Crystal  Symmetry  System  Functional  Remark  Result
polar orthorhombic ZrO2  -  C replacing Zr  DD-RSH-CAM  this charge state isn't settled  C–O nearest-neighbour bond length for charge +4 1.22 Å; displacement of C from the lattice site in charge state +4 1.17 Å
monoclinic HfO2  P2_1/c, #14  C replacing O, 4e Wyckoff site with mixed coordination by hafnium (3) and oxygen (1), ⟨d⟩ = 2.19 Å over all neighbours  r2SCAN  this charge state isn't settled  C–O nearest-neighbour bond length for charge +6 1.28 Å; displacement of C from the lattice site in charge state +6 2.42 Å
zircon (ZrSiO4)  -  C replacing O  r2SCAN  this charge state isn't settled  C–O nearest-neighbour bond length for charge +6 1.22 Å; displacement of C from the lattice site in charge state +6 1.97 Å; C–O nearest-neighbour bond length for charge +4 1.14 Å; displacement of C from the lattice site in charge state +4 0.99 Å